Crystal	Space group	System	Method	Remark	Result
PtAl4Ge	-	slab model of the (101) surface, about 14 Å thick, orientation given in the ordered crystal's axes, with gallium in place of the outermost aluminum	HSE06	-	density of states within about 0.2 eV of the Fermi energy 0.223 states/eV per atom
tetragonal Y5InTe4	No. 87	(100) surface, slab thickness = 9.6 Å	optB86b-vdW	-	density of states within about 0.2 eV of the Fermi energy 0.552 states/eV per atom
hexagonal LaC8	No. 191	-	HSE06	-	density of states within about 0.2 eV of the Fermi energy 0.152 states/eV per atom
MoNi2	-	(001) film, about 8 Å thick ({0001} on the underlying hexagonal axes), with Pt for the outermost Ni	GAM	-	density of states within about 0.2 eV of the Fermi energy 0.803 states/eV per atom
tetragonal triuranium silicide	-	-	r2SCAN	-	density of states within about 0.2 eV of the Fermi energy 1.847 states/eV per atom
trigonal IrAg2CuAl4	No. 156	(11-20) surface, slab thickness = 4.2 Å	PBEsol	-	density of states within about 0.2 eV of the Fermi energy 0.531 states/eV per atom
tetragonal vanadium monoboride	No. 141	-	r2SCAN	-	density of states within about 0.2 eV of the Fermi energy 0.320 states/eV per atom
Sr	Im-3m	(111) surface, 13.5 Å film	WC	-	density of states within about 0.2 eV of the Fermi energy 0.847 states/eV per atom
cubic NbCr	No. 221	(110) surface, slab thickness = 4.3 Å	rVV10	-	density of states within about 0.2 eV of the Fermi energy 1.395 states/eV per atom; degree of spin polarisation around EF -5.37 %; maximum atom-resolved spin moment 1.463 μB
tetragonal IrIn2	No. 140	(101) surface, slab thickness = 12.8 Å	LDA	-	density of states within about 0.2 eV of the Fermi energy 0.529 states/eV per atom
cubic ScIrCoSn	No. 216	-	PBEsol	-	density of states within about 0.2 eV of the Fermi energy 0.325 states/eV per atom; avg. Fermi velocity vF 4.867 10⁵ m/s; degree of spin polarisation around EF 80.40 %; Voigt–Reuss–Hill shear modulus 71.99 GPa; Hill Young's modulus EH 189.9 GPa; C11 237.0 GPa
orthorhombic TiIn2	No. 65	(100) surface, slab thickness = 4.2 Å	r²SCAN+SOC	-	density of states within about 0.2 eV of the Fermi energy 1.151 states/eV per atom
tetragonal Ba3Sr4	No. 139	(101) surface, slab thickness = 4.7 Å	PBEsol	doubtful	density of states within about 0.2 eV of the Fermi energy 1.784 states/eV per atom
orthorhombic SrPtGa3	No. 63	-	GAM	-	density of states within about 0.2 eV of the Fermi energy 0.328 states/eV per atom
hexagonal PtAu3	No. 187	(11-20) surface, slab thickness = 7.0 Å	r2SCAN	doubtful	density of states within about 0.2 eV of the Fermi energy 0.461 states/eV per atom
tetragonal TaNbCrRu	No. 99	-	HSE06	-	density of states within about 0.2 eV of the Fermi energy 0.230 states/eV per atom; avg. Fermi velocity vF 5.574 10⁵ m/s
BaLaAu4	P6/mmm	(11-20) surface, 4.8 Å film	HISS	doubtful	density of states within about 0.2 eV of the Fermi energy 0.371 states/eV per atom
monoclinic TaMoS3Te	No. 10	2D slab, N = 3 layers	r²SCAN+rVV10	-	density of states within about 0.2 eV of the Fermi energy 0.477 states/eV per atom
rhombohedral Sc2BiTe	No. 166	(11-20) surface, slab thickness = 6.2 Å	HSE06	-	density of states within about 0.2 eV of the Fermi energy 0.277 states/eV per atom
trigonal PdNi3In6	No. 156	(11-20) surface, slab thickness = 4.4 Å	PBEsol	doubtful	density of states within about 0.2 eV of the Fermi energy 0.575 states/eV per atom
B1 cerium nitride	-	-	r2SCAN	doubtful	density of states within about 0.2 eV of the Fermi energy 1.176 states/eV per atom
tetragonal Zr3ZnIn2	No. 123	(110) surface, slab thickness = 6.5 Å	PBEsol	-	density of states within about 0.2 eV of the Fermi energy 1.093 states/eV per atom
monoclinic Zr2CoGe2	No. 12	-	HSE06	-	density of states within about 0.2 eV of the Fermi energy 0.485 states/eV per atom
tetragonal FeNiZn2	No. 123	-	LDA	-	density of states within about 0.2 eV of the Fermi energy 0.541 states/eV per atom; avg. Fermi velocity vF 4.185 10⁵ m/s; degree of spin polarisation around EF -41.42 %; maximum atom-resolved spin moment 2.395 μB
rhombohedral Pd5Sn	No. 155	(10-10) surface, slab thickness = 5.5 Å	r2SCAN	-	density of states within about 0.2 eV of the Fermi energy 1.056 states/eV per atom
monoclinic Ca3Mg2Ga4	No. 12	(010) surface, slab thickness = 9.0 Å	LDA	-	density of states within about 0.2 eV of the Fermi energy 0.571 states/eV per atom
Ti2Mo2Ru	I4/mmm	(110) surface, 6.5 Å film	r2SCAN	-	density of states within about 0.2 eV of the Fermi energy 0.809 states/eV per atom
triclinic VGa2Al8	No. 2	(001) surface, slab thickness = 13.9 Å	HSE06	-	density of states within about 0.2 eV of the Fermi energy 0.423 states/eV per atom
orthorhombic Ir5Pt	No. 65	-	vdW-DF-cx	-	density of states within about 0.2 eV of the Fermi energy 1.024 states/eV per atom
cubic Sc6Sn2N	No. 225	(111) surface, slab thickness = 10.3 Å	r²SCAN+D3(BJ)-ATM	-	density of states within about 0.2 eV of the Fermi energy 1.183 states/eV per atom
orthorhombic Pt5NiGe3	No. 38	(010) surface, slab thickness = 11.5 Å	PBEsol	-	density of states within about 0.2 eV of the Fermi energy 0.368 states/eV per atom
tetragonal ScTiNi2	No. 123	(110) surface, slab thickness = 4.3 Å	BEEF-vdW	-	density of states within about 0.2 eV of the Fermi energy 1.127 states/eV per atom